{"compound": "Ag2MgZrO4", "space_group": "#10", "method": "r2SCAN", "shear modulus μ [GPa]": 37, "E-modulus [GPa]": 101}
{"compound": "Sc2S5", "space_group": "#2", "method": "r2SCAN+rVV10", "theoretical min. direct gap [eV]": 1.26}
{"compound": "BaFe2GeSe6", "space_group": "#18", "method": "r2SCAN", "max. atomic moment [μB]": 3.44, "μ_0M [T]": 0.00, "energy gain of the FM state over the most stable alternative spin configuration [meV per magnetic atom]": -490}
{"compound": "Zn2MnO3", "space_group": "Cm", "system": "(100) surface", "method": "r2SCAN+U", "surface formation energy [J m⁻²]": 1.06}
{"compound": "MoMn", "space_group": "#227", "system": "(100) slab", "method": "PBEsol", "surface formation energy [J m⁻²]": 3.07}
{"compound": "Ba2BiCoO5", "space_group": "#14", "method": "r2SCAN+U", "volume per atom [Å^3/atom]": 16.9}
{"compound": "Sc3Ti4N8", "space_group": "#12", "method": "r2SCAN", "magnetization M [μB per atom]": 0.00}
{"compound": "VO2(M)", "system": "nonmagnetic calculation", "lab value": "VO2 (P21/c): band gap = 0.6 eV (298 K)", "method": "r2SCAN", "theoretical E_gap [eV]": 0.33}